Formula  System  Method  Remark  E − Ev of Si for the vertical -1 → 0 transition [eV]  Structural relaxation energy after vertical charging, q = -1 to q = 0 [eV]  Total mass-weighted displacement, 0/-1 [amu^½ Å]
a Si dangling bond (backed by three O) near the interface of SiO2 on Si(001) (model 4)  3.8 Å into the amorphous SiO2 from interface 1  DFT-HSE06  one site in one model; one charge is only metastable; this method missed its lab check  0.76  1.33  2.5